Simulation summary

Task: estimate the r2SCAN result for AlZr6N4 in Cmcm.
Answer: surface energy γ of the lowest-energy face in its most stable termination at the nitrogen-rich limit 1.59 J m⁻² and WF of the most easily formed facet in its most stable termination at the nitrogen-rich chemical potential limit 3.24 eV